Computed values

BaIn<sub>2</sub>Ga<sub>4</sub> (Immm, No. 71) by r2SCAN => electrons per atom (filled shells, Ga 4s) 1.1, band centre from the Fermi level (filled shells, Ga 4s) -6.53 eV, electrons per atom (filled shells, Ga 4p) 2.3, band centre from the Fermi level (filled shells, Ga 4p) -3.11 eV
Y<sub>2</sub>PdZn<sub>7</sub> (P-4m2, No. 115) by r2SCAN => states at the Fermi level per eV per atom of its element (Y 4d) 1.23, states at the Fermi level per eV per atom of its element (Pd 4d) 0.22, states at the Fermi level per eV per atom of its element (Zn 3d) 0.011
CsNpF<sub>6</sub> (R-3, No. 148) by r2SCAN+U => volume 19.2 Å³ per atom
Sr<sub>2</sub>CrHfO<sub>6</sub> (I4/m, No. 87) by r2SCAN+U => net moment 0.00 μB per atom
InNbF<sub>5</sub> (Imma, No. 74) by r2SCAN => energy above hull 73 meV/atom, cohesive energy 4.72 eV/atom, density 3.74 g/cm³
Sr<sub>3</sub>CaMn<sub>2</sub>O<sub>5</sub>S<sub>2</sub> (I-4m2, No. 119) by HSE06 => computed band gap 2.87 eV
CsTlNiBr<sub>6</sub> (P312, No. 149) by r2SCAN+U+rVV10 => mean Bader charge (Cs) 0.87 e, mean Bader charge (Tl) 1.17 e, mean Bader charge (Ni) 1.04 e, mean Bader charge (Br) -0.51 e
C<sub>4</sub>H<sub>6</sub>Cl<sub>4</sub>N<sub>2</sub>Te (P-1, No. 2) by r2SCAN+rVV10 => field gradient Vzz (Te) 18.9 ×10²¹ V/m², field gradient's asymmetry (Te) 0.60